First-principles data

AgSi2AsP2 (Cc); r²SCAN; mean bond length between the P site and its 4 nearest neighbours: 2.325 Å
Al3PSeS2 (Cm); r²SCAN+rVV10; mean bond length between the P site and its 4 nearest neighbours: 2.541 Å